Computed values

formula	case	functional	Ta-O WBO (bond to leaving group)	intrinsic atomic orbital partial charge on the central tantalum atom [e]	IAO charge on the leaving O [e]	Wiberg bond order of the new Ta–F bond
Ta2O5 cluster model TaO(OH)2-OTaO(OH)2 in the intermediate state of its Ta–O bond-breaking reaction with F⁻ in water	1 further explicit water, etchant at 1 mol/L, a path on which the metal first binds the new group; at this point: with the bond whole and a new group other than water on the metal	ωB97M-V/SMD//B3LYP-D4	0.82	1.98	-0.85	0.59